r2SCAN+rVV10 run on a free-standing (-111) film of 4 cation layers cut from monoclinic (P21/c) HfO2, bare (remark: not checked against measurements) finished: average bond length in cation layer 1 from the surface (averaged over both surfaces) = 2.106 Å, average bond length in cation layer 2 from the surface (averaged over both surfaces) = 2.124 Å
r2SCAN+rVV10 run on a-SiO2 with 4.1 surface OH sites per nm², band of the bend of OH bonded to Si (mixed with the motion of the slab's own bonds; the lower in wavenumber of 2 such; one mode per cell) at the reacting site before the step O-H* + O-MoCl4* → (O)2MoCl3* + HCl (earlier: MoCl5 binds at O-H and loses Cl as HCl), cell covering 1.5 square nanometres (remark: not checked against measurements; one small patch, and a learned potential made the glass; less sure, as it couples to atoms that were held) finished: out-of-plane IR intensity per cell = 1.1 km/mol
HSE06 on r2SCAN geometries run on amorphous InGaZnO4 of low density (4.75 g/cm³), O atom (bonded to 4 Zn; 2.68 Å from the defect) at an O vacancy (charge 0; the missing O was bonded to 2 In and 1 Zn; nearest metals In at 2.1 Å, In at 2.2 Å, Zn at 2.5 Å, Zn at 2.8 Å and Zn at 3.6 Å) (remark: such values missed their lab check; a learned potential made the glass; the sign means little, as η is near 1) finished: NQCC C_Q for ¹⁷O = 2.32 MHz
vdW-DF2 run on ZrCl4 adsorbed on bare Ru(0001), coverage 0.99 per nm², intact finished: d_min(Zr_ads-Ru_surf) = 2.47 Å
B2GP-PLYP-D3(BJ)//ωB97X-D3(BJ) run on the gas-phase dissociative ionization e⁻ + GeCl(OH) → Ge(OH) + Cl⁺ + 2 e⁻ (remark: not checked against measurements) finished: thermochemical onset at 0 K = 17.14 eV